Calculated properties

With mBJ, we obtain for Cs2Al2N2S (C2/m) an effective mass of electrons of 0.56 m_e.

With r2SCAN, we obtain for rhombohedral ZrTeHCl (#160) a calculated min. direct gap of 2.085 eV.

Calculations on BaCaAg2P2 (P-3m1) with r2SCAN yield a lattice parameter a of 4.417 Å, a unit-cell edge length c of 8.279 Å, a mass density of 5.403 g cm⁻³ and an average distance from each atom to its closest neighbor of 2.787 Å.

With PBEsol, we obtain for triclinic Hg<sub>2</sub>InAlI<sub>4</sub> (#1) a distance from Al to its farthest first-shell neighbor of 2.581 Å.

Calculations on cubic LiTiPdAl (#216) with PBEsol (remark: without LO-TO splitting) yield a highest optical phonon frequency at Γ of 444 cm⁻¹.

Calculations on trigonal Ga<sub>6</sub>N<sub>2</sub>P<sub>3</sub>As (#156) with PBEsol yield a density of states N(E) averaged over approximately E<sub>F</sub> ± 0.4 eV of 0.066 states/eV per atom.

With PBEsol, we obtain for trigonal SrMg<sub>5</sub>As<sub>4</sub> (#164) (remark: doubtful) a static relative permittivity of 19.2.

With HSE06, we obtain for rhombohedral In<sub>5</sub>Al<sub>2</sub>P<sub>4</sub>As<sub>3</sub> (#160) ((0001)-plane biaxial strain: +0.8%) a strain component in the direction normal to (0001) of -0.434 %.

With PBEsol, we obtain for Cs2O8IBr (I-4m2) (remark: doubtful) a harmonic mean of the directional hole effective masses of 4.916 m_e.

Calculations on monoclinic AlGaS<sub>3</sub> (#9) with r2SCAN+D3(BJ)-ATM yield an orientationally averaged electronic relative permittivity ε<sub>r</sub>,∞ of 4.978 and a long-wavelength index of refraction (isotropic average) of 2.231.

Calculations on rhombohedral Au<sub>2</sub>SnSb (#166) ((11-20)-plane biaxial strain: +1.5%) with PBEsol yield a mean atomic volume of 22.8 A^3/atom.

Calculations on orthorhombic MgCd<sub>3</sub>Se<sub>2</sub>Te<sub>2</sub> (#35) with LDA yield a mean atomic volume of 29.7 A^3/atom.

Calculations on rhombohedral AcKSe<sub>2</sub> (#166) ((0001)-plane biaxial strain: -3%) with r2SCAN yield a min. optical phonon freq. at Γ (imag. as negative) of 88.46 cm⁻¹, an orientationally averaged electronic relative permittivity ε<sub>r</sub>,∞ of 4.557, a long-wavelength index of refraction (isotropic average) of 2.135 and a Δn (n<sub>e</sub> − n<sub>o</sub>) of -0.222.

Calculations on orthorhombic Ge<sub>2</sub>Sn<sub>5</sub>C (#25) with PET-OMat-S (machine-learned potential) (remark: without LO-TO splitting) yield a highest optical phonon frequency at Γ of 502 cm⁻¹.

With SevenNet-l3i5 (machine-learned potential), we obtain for rhombohedral RuAgBi<sub>2</sub>O<sub>6</sub> (#146) a stiffness matrix element C44 of 22.47 GPa, a polycrystalline Poisson's ratio ν (Hill average) of 0.378, a polycrystalline longitudinal sound velocity of 3.266 km s⁻¹, a transverse sound velocity v<sub>t</sub> of the polycrystalline aggregate of 1.445 km s⁻¹ and an elastic Debye temperature θ<sub>D</sub> of 197.9 K.

Calculations on δ′-NbN (ε_[1-100] = -1.5%, uniaxial) with HSE06 yield a density of states N(E) averaged over approximately E<sub>F</sub> ± 0.2 eV of 0.123 states/eV per atom, an energy relative to the unstrained structure of 4.078 meV/atom and a uniaxial stress (tension positive) of -8.584 GPa.